DFT results

According to DFT-r2SCAN, monoclinic TlCr$_{2}$PaO$_{8}$ (C2/m, No. 12) has a zz component of the Tl electric-field-gradient tensor in its principal axis system of -8.72 ×10²¹ V/m², a Tl quadrupolar asymmetry parameter η$_{Q}$ of 0.20, a zz component of the Cr electric-field-gradient tensor in its principal axis system of -7.09 ×10²¹ V/m², a Cr quadrupolar asymmetry parameter η$_{Q}$ of 0.12, an absolute value of the nuclear quadrupole coupling constant of chromium of 25.7 MHz and a highest zero-field quadrupole resonance frequency of the Cr nuclei of 12.9 MHz.

At the r²SCAN+rVV10 shifted to the HSE06 gap level, trigonal RbInThBr$_{6}$ (P$\bar{3}$1c, No. 163) shows a refractive index for 589 nm light polarised normal to the c axis of 1.89 and a refractive index n$_{c}$ at 589 nm of 1.81.

At the DFT-r2SCAN level, orthorhombic YSb$_{3}$O$_{9}$ (Cmcm, No. 63) shows an elastic constant C$_{44}$ of 70.7 GPa, an elastic constant C$_{55}$ of 10.5 GPa and an elastic constant C$_{66}$ of 58.3 GPa.

According to DFT-r2SCAN, orthorhombic Nb$_{3}$IrN (Cmcm, No. 63) has an intensity reflection coefficient at 450 nm of 55 %, an intensity reflection coefficient at 550 nm of 56 %, an intensity reflection coefficient at 633 nm of 59 % and an intensity reflection coefficient at 650 nm of 59 %.

At the DFT-r2SCAN level, La8NiSn2 (C2/m) shows an elastic constant C$_{46}$ of -0.9 GPa.

At the DFT-r2SCAN level, monoclinic Mg$_{4}$Ag$_{2}$Au$_{3}$ (C2/m, No. 12) shows a formation energy per atom of -0.41 eV per atom.

At the DFT-r2SCAN level, orthorhombic Y$_{2}$RuIrGe$_{2}$ (Pmc2$_{1}$, No. 26) shows a theoretical band gap with SOC of 0.00 eV.

At the DFT-r2SCAN level, thortveitite-type Sc$_{2}$Ge$_{2}$O$_{7}$ (C2/m, No. 12) shows an elastic constant C$_{44}$ of 75.9 GPa, an elastic constant C$_{55}$ of 70.1 GPa, an elastic constant C$_{66}$ of 59.1 GPa, an elastic constant C$_{15}$ of 5.2 GPa, an elastic constant C$_{25}$ of 28.1 GPa and an elastic constant C$_{35}$ of 7.4 GPa.